Simulation summary

| formula | space group | case | theory | remark | result |
|---|---|---|---|---|---|
| BeTa2 | I4/mcm | - | PBEsol + Boltzmann transport | the same calculation in r2SCAN missed its lab check; the mean free path is too short for Boltzmann transport to be reliable | phonon-limited electrical resistivity along a at 673 K 97.6 micro-ohm cm; electron-phonon resistivity at 673 K along [001] 57.1 micro-ohm cm; directionally averaged electron-phonon resistivity at 673 K 79.0 micro-ohm cm |
| HCOOH(a) → HCO(a) + OH(a) on Rh(111) precovered with 3.0 × 10¹⁴ CH2CHCH2/cm² | - | A = 1.01 nm² | r²SCAN+rVV10//rev-vdW-DF2 | the same calculation in rev-vdW-DF2 missed its lab check on clean surfaces' barriers; the slab's lower magnetic state isn't used | forward activation barrier from the adsorbed reactant 0.15 eV; reverse reaction barrier with respect to separately adsorbed products 0.56 eV; ETS(covered) − ETS(clean), both relative to the gas phase -0.11 eV |
| Ag | Fm-3m | hop of a single Zr impurity into an adjacent Ag vacancy, jump vector (0, 0.5, 0.5) in fractional coordinates, jump length 2.9 Å | LAK + a wind-force scattering model | the same calculation in r2SCAN missed its lab check; may depend on the cell's size | electron-wind coefficient K = Z*_wind ρ for current along the jump (negative for a push along the electron flow) -770 micro-ohm cm |
| gaseous IrCl⁺ | - | quartet, cation of: iridium monochloride | ωB97X-D3(BJ) | - | zero-point energy correction 0.028 eV; vibrational wavenumber in the harmonic approximation 451 cm⁻¹ |
| OH-terminated α-cristobalite SiO2(101) bearing 4.9 single Si–OH groups per square nanometer | - | surface Si atom (bonded to 4 O; 1.8 Å below the surface's top heavy atom; one of 4 alike) | HSE06 ΔSCF on r²SCAN+rVV10 geometries | its lab check passed, but had no case like this | Si 2p3/2 core-electron binding energy (CEBE) relative to vacuum after calibration to a single measured line 108.68 eV; XPS chemical shift of Si 2p3/2 from the substrate component -0.01 eV |
| reaction 1/2 [RuCl2(CO)3]2(g) + 1/2 Si2H6(g) → Ru(s) + SiCl2(g) + 3 CO(g) + 3/2 H2(g) | - | - | ωB97M-V with measured sublimation enthalpies | this method missed its lab check | heat of reaction at 298 K (ΔH) 1.51 eV |
| Ir(111)-(2×2) with 0.25 ML of O in fcc sites | - | C atom (bonded to H, 2 C and Pt; one of 3 alike) of intact adsorbed Pt(MeCp)Me3, coverage = 0.98/nm2 | r²SCAN on r²SCAN+rVV10 geometries | - | ground-state Bader charge of C 0.00 e; Bader atomic charge q(C) in the core-hole final state, hole charge counted -1.22 e; ΔN_Bader of the adsorbate (core-hole state minus ground state, overestimates charge transfer) 0.61; initial-state C 1s CLS range over like atoms (max − min) 0.19 eV |
| reaction Co(iPr-amd)2(g) + AlH3(N(CH3)3)(g) → CoAl(s) + 2 CH3CN(g) + 6 C2H4(g) + 3 HCN(g) + 13/2 H2(g) | - | iPr-amd: N,N'-diisopropylacetamidinate | r²SCAN+rVV10//rev-vdW-DF2 | this method missed its lab check, putting depositions too far uphill | electronic energy change of the reaction, ΔE 13.54 eV; free energy of reaction, ΔGr, at 200 °C and a partial pressure of 1 bar for each gas 0.51 eV; free energy of reaction, ΔGr, at 300 °C and a partial pressure of 1 bar for each gas -1.79 eV; free energy of reaction, ΔGr, at 400 °C and a partial pressure of 1 bar for each gas -4.09 eV |
| monoclinic HfO2 | P21/c | In on Hf's site, charge 0, spin 1/2, about C1 symmetry, nucleus: O with 2 Hf at 2.07 to 2.11 Å, 1 O at 2.33 Å and 1 In at 2.49 Å, with the most spin | r²SCAN on HSE06 geometries | a lower, rearranged state exists | e²qQ/h for ¹⁷O -10.3 MHz; integrated spin magnetization in the atom's Voronoi volume 0.566 electrons |
| bixbyite In2O3 | - | Be_i migration, path: the lowest for long-range travel, charge +2 | DFT (r2SCAN) | a rival form or path lies close; not checked against measurements | diffusion barrier at -1.5% volume change under isotropic (hydrostatic) strain 1.567 eV; diffusion barrier at +1.5% volume change under isotropic (hydrostatic) strain 1.738 eV; diffusion barrier with -2% equibiaxial strain applied in the (001) plane (most favourable orientation) 1.454 eV; diffusion barrier with +2% equibiaxial strain applied in the (001) plane (most favourable orientation) 1.611 eV; Em under [110] uniaxial stress at -1% strain (most favourable orientation) 1.553 eV; Em under [110] uniaxial stress at +1% strain (most favourable orientation) 1.649 eV |
| CuS2 | Pnnm | geometry optimized at the r²SCAN level, axis convention c < a < b | r²SCAN + Boltzmann transport with a constant relaxation time | this method missed its lab check on Hall coefficients for a constant mean free path | low-field Hall coefficient R0 for H ∥ a at T = 295 K 1.70 ×10⁻¹⁰ m³/C; 295 K ordinary Hall coeff. (low field, B along b, − for electrons, + for holes) 2.05 ×10⁻¹⁰ m³/C; ordinary Hall coefficient R0 in the low-field limit (T = 295 K, H ∥ c, negative for electrons) 2.90 ×10⁻¹⁰ m³/C; direction-averaged ordinary low-field Hall coefficient RH at 295 K (negative for electrons) 2.22 ×10⁻¹⁰ m³/C |
| complex of added fluorine and a trivalent silicon center (back-bonded to three C) near the interface in Al2O3-covered 4H-SiC(0001) | - | 0.9 Å deep in 4H-SiC, interface 1, Si-face (0001) 4H-SiC/Al2O3 | hybrid DFT (HSE06) | one site in one model; the site was built around H, so may be tight; a lower structure may be missing; not checked against measurements | ΔEr for passivation at EF = (Ec + Ev)/2 of 4H-SiC (atoms exchanged with F2 molecules, negative = exothermic) -5.68 eV; passivation reaction energy (negative if exothermic) from HF, releasing 1/2 H2 (Fermi level at mid-gap of 4H-SiC) -2.77 eV |
| Si44N62H26 model of a-SiN:H with 20% hydrogen content | - | one Kr atom, static structure, most stable location in one simulation box, center-to-nearest-atom distance in undisturbed glass: 3.13 Å, shortest contact: Kr···H 3.13 Å | r²SCAN+rVV10 | the glass is a bond-switching model | rigid-host harmonic ω_max of the guest 50 cm⁻¹; ω_harm of the guest (2nd highest mode, fixed host) 30 cm⁻¹ |
| Ta in place of Hf at the 180° domain wall on (100) in polar orthorhombic (Pca21) Hf0.5Zr0.5O2 | - | with the tetragonal pattern reversed and the polar layers in register, cations ordered in planes that alternate along c, charge +1, defect at (0, 0, 0) of the non-polar parent's cell, one defect per 51 Å² of wall, wall moving with oxygen crossing the cation plane | PBEsol on r²SCAN+rVV10 geometries | not checked against measurements | pristine-wall migration barrier for the same area of wall 0.116 eV |
| gas-phase dissociative ionization e⁻ + 1,3-C4H6 → C2H3⁺ + C2H3 + 2 e⁻ | - | parent molecule: 1,3-butadiene | PBE0-D3(BJ)//ωB97X-D3(BJ) | - | thermodynamic threshold energy at 0 K 13.57 eV |
| non-crystalline In-Ga oxide of metal composition In:Ga = 1:1 | - | O atom (of a hydroxyl; neighbours Ga at 1.93 Å (which has 5 O), In at 2.12 Å (5 O); H at 0.993 Å; 0.99 Å from the defect) at interstitial H (charge +1; as a hydroxyl; nearest metals Ga at 2.4 Å, In at 2.6 Å, In at 2.6 Å, In at 2.9 Å and In at 3.2 Å), 1 eV line broadening, absolute energy scale set by the measured peak of ZnO | r²SCAN with half a core hole | such values missed their lab check; a learned potential made the glass | O K-edge absorption onset at a cross section of 0.25 Mb 533.07 eV; O K-edge XAS centroid (528–548 eV) 540.27 eV; O K-edge NEXAFS peak position (1st of 2) 539.6 eV; energy of the 2nd of 2 peaks in the O K-edge XANES 546.2 eV |
| the gas-phase dissociative electron attachment e⁻ + SnF3(NH2) → SnF2(NH2)⁻ + F | - | - | PBE0-D3(BJ)//ωB97X-D3(BJ) | not checked against measurements | thermodynamic threshold energy at 0 K 1.38 eV |
| polar o-ZrO2 with 3.12% of the cations replaced by Ca and 1.56% of the O sites left vacant as compensation | - | (001) film, -3% biaxial strain, Zr31CaO63 SQS cell, homogeneous polarization switching via Pbcm with O crossing the cation planes | DFT (LDA) | not checked against measurements | ferroelectric switching barrier 107.7 meV per formula unit; energy of the switched state relative to the initial state, with the dopant sites unchanged -0.2 meV per formula unit; spontaneous polarization Ps (half the switched charge along c) 65.5 μC/cm² |
| H at a subsurface interstitial site of Al-terminated RuAl(100) | - | H areal density 1.4 nm⁻², energetically preferred site in the top 2.15 Å of the solid | RPBE on rescaled rev-vdW-DF2 geometries | the same calculation in rev-vdW-DF2 missed its lab check on pure metals; has an imaginary mode, so a lower structure may lie near | absorption energy of H relative to ½ H2(g) (negative = exothermic) 0.57 eV; ΔE relative to on-surface H 0.73 eV |
| hydroxylated tetragonal SrTiO3(001), SrO-ended, with 3.3 OH that bridge two Sr and 3.3 lattice OH per nm² | - | etch step HCl(g) → Cl (on 2 Sr) + H (on 1 OH) (HCl splitting its H-Cl bond, starting over Sr and O), cell area 1.21 nm² | rev-vdW-DF2//r²SCAN+rVV10 | not checked against measurements; the surface is metastable, as it has a lower form | ΔE_rxn (separated reactants → product) -1.57 eV; ΔE_rxn for the same dissociation from isolated reactants to the lowest-energy product located (not necessarily the bonding shown in the equation) -1.92 eV |
| CuAl2 | I4/mcm | Cu on Al's site paired with one Al vacancy | DFT-PBEsol | not checked against measurements | Eb (Al vacancy and Cu on Al's site, energy cost of separating the pair) 0.04 eV |
| aqueous [Ni(N2H4)(H2O)5]²⁺ ion | - | octahedral, triplet, ligand bound by 1 amine N; ligand, in any protonation state: hydrazine | B3LYP-D4/C-PCM with no outer waters | - | d(O–H) of the most positively charged hydrogen 0.971 angstrom; ZPE correction 475.3 kJ/mol; coordination number of Ni 6 |
| Σ99 [1-10](771) symmetrical tilt boundary of an FCC Cu bicrystal | - | - | DFT (r2SCAN) | this method missed its lab check | EGB 0.696 J/m^2; excess volume per unit area 0.25 angstrom |
| Ta(110)-supported Cu6 cluster | - | lowest total energy among the structures sampled, no cluster-surface reaction | RPBE | the same calculation in r2SCAN+rVV10 missed its lab check | average adatom–adatom binding energy per atom of the cluster, isolated-adatom reference (positive = attractive) 0.04 eV; adatom detachment energy (one atom, final state an isolated adatom) 0.10 eV; E_form per atom (vs. bulk metal) -0.26 eV; average energy per atom needed to remove all atoms of the cluster from the surface to vacuum as free atoms 3.30 eV; E_frag (4 + 2 atoms, fragments adsorbed) 0.01 eV; E_frag (3 + 3 atoms, fragments adsorbed) 0.00 eV |